Computed values

## In2HgCu2S5 [C2221, orthorhombic]
r2SCAN+rVV10 results
density: 5.47 g/cm³
energy above competing phases: 9 meV/atom
cohesive energy: 3.51 eV/atom

## InZnAsSe [I212121, orthorhombic]
DFT (r2SCAN) results
net magnetic moment: 0.00 μB per atom

## AgSrP [P63/mmc, hexagonal]
DFT (r2SCAN) results
density: 5.38 g/cm³
energy above competing phases: -56 meV/atom
cohesive energy: 3.58 eV/atom

## RhW7S16 [P1]
HSE06+D3 results
density: 7.76 g/cm³
energy above competing phases: 132 meV/atom